* P3 Pb1 Sb1 Sn2 Zn1 (P1, no. 1), (100) plane strained biaxially by -1%: r²SCAN largest Pb–ligand distance in the first coordination shell 2.965 Å, out-of-plane strain normal to (100) 1.338 %
* O4 Pb2 Sn1 (P1, no. 1), (001) plane strained biaxially by +4.5%: r2SCAN+rVV10 largest Pb–ligand distance in the first coordination shell 2.280 Å, out-of-plane strain normal to (001) -4.156 %
* Pb2SeTe (Pmm2), +1.6% uniaxial strain along [010]: HSE largest Pb–ligand distance in the first coordination shell 3.454 Å, average Poisson strain -0.149 %
* PbCdSn2Se4 (C2/m), +1.5% biaxial strain in the (010) plane: HSE largest Pb–ligand distance in the first coordination shell 3.112 Å, out-of-plane strain normal to (010) -1.108 %